Calculated properties

intermetallic Zn₂InBi₂ [I4/mmm, #139] / hybrid DFT (HSE06) / formation energy from the elements: 0.06 eV/atom
hafnium iron nitride (Hf₂FeN) [P6₃/mmc, #194] / PET-OMat-S (machine-learned potential) / minimum optical phonon frequency ω_min at the Γ point (imaginary modes negative): 42.36 cm⁻¹
VSc₂AsO₈ [Amm2, #38], (001) in-plane biaxial strain of +0.75% / DFT (r2SCAN) / median optical transition energy: 7.672 eV / E(ε) − E(0): 0.741 meV atom⁻¹ / direction-averaged in-plane stress σ_ip (positive for tension): 1.450 GPa
CHCl3 [P63], at 8 GPa / r2SCAN+D3(BJ) / electron effective mass m*: 0.98 m0
strontium silver telluride (SrAg₂Te₂) [I4/mmm, #139] / r2SCAN+D3(BJ) / formation energy from the elements: -0.79 eV/atom
ZnCdTeSe [P4/mmm] / DFT (r2SCAN) / formation energy from the elements: -0.40 eV/atom
ZrHf₂S₄Te₂ [P3m1, #156] / vdW-DF-C09 (remark: doubtful: it includes the strain energy of another functional's geometry) / formation energy from the elements: -1.55 eV/atom
Al₃In₂As₄Sb [I4̄m2, #119] / PET-MAD-S 1.6 (machine-learned potential) / formation energy from the elements: -0.43 eV/atom
cadmium tin zinc telluride (CdSnZn₂Te₄) [I4̄, #82] / GLLB-SC / computed band gap: 0.66 eV
intermetallic MnFeCo₆Ga₄ [I4/mmm, #139] / DFT (r2SCAN) (remark: doubtful) / total magnetic moment per atom: 0.81 μ_B/atom
SrNiO3 [P63mc], -1.5% biaxial strain in the (11-20) plane / DFT (PBEsol) / computed band gap: 1.05 eV
cadmium zinc selenide (CdZnSe₂) [P4/mmm, #123] / PET-OMAD-S (machine-learned potential) / G_VRH: 32.74 GPa / modulus of elasticity (Hill average): 84.87 GPa / elastic stiffness constant C11: 111.3 GPa / elastic stiffness constant C12: 56.02 GPa / elastic stiffness constant C13: 40.40 GPa / elastic stiffness constant C33: 128.0 GPa
ScInGe₂O₇ [C2, #5] / DFT (PBEsol) / bulk modulus B_0: 144 GPa
intermetallic LaHf [Pm3̄m, #221] / DFT (r2SCAN) / formation energy from the elements: 0.42 eV/atom
intermetallic SrMg₅ [P6/mmm, #191] / hybrid DFT (HSE06) (remark: without LO-TO splitting) / ω_max(Γ): 278 cm⁻¹
hafnium titanium gallium oxide (HfTi₅Ga₂O₂) [Amm2, #38] / DFT (PBEsol) / minimum optical phonon frequency ω_min at the Γ point (imaginary modes negative): 117.3 cm⁻¹
FeNi4Zn3 [P4/mmm], +2% biaxial strain in the (001) plane / DFT (PBEsol) / total magnetic moment per atom: 0.43 μ_B/atom
TiW₃C₂Ge₂ [P3m1, #156], at the lattice parameters of Nb₃TiC₂Ge₂ / DFT-LDA / D(E) averaged from about 0.2 eV below to about 0.2 eV above E_F: 0.406 states/eV per atom
InSc2Al4N7 [R3m], +2% biaxial strain in the (0001) plane / DFT (PBEsol) / direction-averaged hole mass m_h (harmonic mean): 0.722 m0 / E(ε) − E(0): 10.07 meV atom⁻¹ / direction-averaged in-plane stress σ_ip (positive for tension): 6.560 GPa
intermetallic Au₅Bi [P2/m, #10] / DFT (PBEsol) / minimum optical phonon frequency ω_min at the Γ point (imaginary modes negative): 30.82 cm⁻¹
tin(II) oxide [Pmn2₁, #31] / B3PW91 / computed band gap: 2.52 eV; vs experiment: SnO (P4/nmm): band gap 0.7 eV (indirect, optical absorption)
copper silicide (Cu₇Si₂) [P3̄m1, #164], 3 GPa / DFT (PBEsol) / reflectance (589 nm): 47.87 % / refractive index at 589 nm: 2.431 / optical constant k at λ = 589 nm: 2.623 / refractive index at 193 nm: 1.521 / optical constant k at λ = 193 nm: 2.057
C₆H₁₂Cl₂HgN₄S₃ [P1̄, #2] / r2SCAN+rVV10 (remark: doubtful) / direction-averaged hole mass m_h (harmonic mean): 4.491 m0
Mg₂Cd₈SeSTe₈ [P1, #1] / hybrid DFT (HSE06) / computed band gap: 1.70 eV
potassium scandium indium bromide (KScIn₂Br₆) [R3, #146], 70% unlike-species pairs, R3 ordering / DFT (r2SCAN) / cell volume per atom: 35.8 A^3/atom
intermetallic Mo₃Ir₄Co [Cmm2, #35] / r2SCAN+rVV10 / cell volume per atom: 14.2 A^3/atom
intermetallic UTi₂ [Fd3̄m, #227] / DFT (r2SCAN) (remark: without LO-TO splitting) / ω_max(Γ): 289 cm⁻¹
manganese iron silicide (MnFe₂Si₃) [Cmmm, #65] / PBEsol+SOC / total magnetic moment per atom: 0.68 μ_B/atom
Zn₃Cd₂SSe₄ [R3m, #160] / hybrid DFT (HSE06) / formation energy from the elements: -0.81 eV/atom
cubic aluminium nitride [F4̄3m, #216], +4.5% shear deformation between [110] and [001] / DFT (PBEsol) / direction-averaged hole mass m_h (harmonic mean): 0.678 m0 / E(ε) − E(0): 11.96 meV atom⁻¹ / σ_shear: 8.113 GPa
ScIn₂BN₄ [R3m, #160] / SG4 / electron effective mass m*: 0.15 m0
manganese iron arsenide (Mn₂FeAs) [F4̄3m, #216] / DFT (PBEsol) / elastic stiffness constant C12: 201.0 GPa / elastic stiffness constant C44: 127.4 GPa / largest atomic spin magnetic moment: 2.626 μB / E_MAE (easy axis > 0): 0.000 meV atom⁻¹ / K_MCA (> 0 for an easy axis): 0.000 MJ/m³ / orbital magnetic moment of the most magnetic element: 0.014 μB